Ti-substituted Pca2₁ Hf$_{0.5}$Zr$_{0.5}$O$_{2}$, 12.5% of cation sites, biaxially strained (-2%) (001) film, single Hf$_{14}$Zr$_{14}$Ti$_{4}$O$_{64}$ SQS, coherent polarization reversal by exchange of the polar and nonpolar spacer layers by DFT (r2SCAN) (remark: not checked against measurements) => ferroelectric switching barrier 67.4 meV per formula unit, energy of the switched state referenced to the as-built state, dopants staying on the same sites 0.2 meV per formula unit, half the switched polarization along c 59.9 μC/cm²
wurtzite ZnO with Na on 4.17% of the cation sites and In on 4.17% of the cation sites, stress-free, one quasi-random Zn44Na2In2O48 cell, lowest unconstrained path found for polarization reversal in 48 formula units by HSE06 on r²SCAN+rVV10 geometries (remark: not checked against measurements) => ferroelectric switching barrier 49.5 meV per formula unit
ZrO$_{2}$:(Ta,N) in the polar Pca2₁ phase, 6.25% cation-site Ta and 3.12% anion-site N, zero stress, single Zr$_{30}$Ta$_{2}$O$_{62}$N$_{2}$ SQS, homogeneous polarization switching via the tetragonal phase by r²SCAN+rVV10 (remark: not checked against measurements) => ferroelectric switching barrier 42.9 meV per formula unit, energy of the switched state referenced to the as-built state, dopants staying on the same sites 1.0 meV per formula unit, half the switched polarization along c 53.2 μC/cm²
La- and Mo-codoped o-ZrO$_{2}$ (Pca2₁), La at 6.25% and Mo at 3.12% of the cation sublattice, stress-free boundary conditions, one quasirandom Zr$_{29}$La$_{2}$MoO$_{64}$ simulation cell, whole-cell polarization switching that swaps polar and spacer layers by r²SCAN+rVV10 (remark: not checked against measurements) => ferroelectric switching barrier 27.6 meV per formula unit, energy of the switched state referenced to the as-built state, dopants staying on the same sites 4.4 meV per formula unit, half the switched polarization along c 51.2 μC/cm²